SG4 gives SrPbTe$_{2}$ (space group #123) a single-crystal elastic constant C33 of 104.9 GPa, a single-crystal elastic constant C44 of 10.28 GPa, a VRH Poisson's ratio of 0.276, a v$_{L}$ (polycrystal) of 3.228 km/s, an isotropic aggregate V$_{S}$ of 1.797 km/s and a θ$_{D}$ from elastic constants of 182.7 K.
TASK predicts that AuGaS$_{2}$ (space group #84) has a theoretical band gap E$_{g}$ of 3.77 eV.
DFT-PBEsol gives AuNiS2 (space group C2/c) a calculated density of 8.018 g/cm³, a nearest-neighbor distance averaged over all atoms of 2.242 Å, an a-axis length of 14.21 Å, a b-axis lattice constant of 3.393 Å, a c of 5.781 Å and a lattice parameter β (conventional cell) of 108.0 deg.
DFT-PBEsol gives SrMg$_{2}$Au$_{2}$In$_{2}$ (space group #166) a volume of 23.6 Å3/atom.
DFT-PBEsol gives Ti$_{6}$In$_{2}$N (space group #164) (at a pressure of 3 GPa) a volume of 15.5 Å3/atom.
DFT-PBEsol predicts that Bi3NbO7 (space group C2221) (+1.6% biaxial strain in the (010) plane) has a volume of 15.0 Å3/atom.
DFT-PBEsol predicts that quaternary Heusler CrFeCoGe (space group F-43m) has an enthalpy of formation of -0.11 eV atom⁻¹.
MACE-MPA-0 (machine-learned potential) predicts that MnAl$_{6}$Sn$_{2}$ (space group #189) has an enthalpy of formation of -0.01 eV atom⁻¹.